Formula; Symmetry; Case; Functional; Remark; γ_surf [J/m2]
potassium hexacyanoplatinate(IV); P-31m, #162; (10-11)-oriented surface; r²SCAN+rVV10; perhaps lowered by a distortion; 0.26